{"compound": "monoclinic BiSbTe3", "space_group": "C2/m", "system": "neutral antisite Bi on the Sb sublattice (Bi_Sb), supercell size: 30 atoms, reference: pure elements", "method": "PBE+D3(BJ)", "defect formation energy [eV]": -0.26}
{"compound": "tetragonal N2TiZr", "space_group": "P4/mmm", "system": "neutral Zr vacancy defect (Vac_Zr), supercell size: 32 atoms, reference: pure elements", "method": "PBE", "defect formation energy [eV]": 3.58}
{"compound": "trigonal C5Mo2NbW2", "space_group": "P3m1", "system": "neutral W vacancy defect (Vac_W) (site 2 of 2), supercell size: 40 atoms, reference: pure elements", "method": "r2SCAN", "defect formation energy [eV]": 5.93}
{"compound": "Ti4CN", "space_group": "Cmmm", "system": "neutral Ti vacancy (next to 1 C and 2 N), 24-atom cell, from the pure elements", "method": "r2SCAN", "remark": "doubtful: it includes the strain energy of another functional's geometry", "defect formation energy [eV]": 4.10}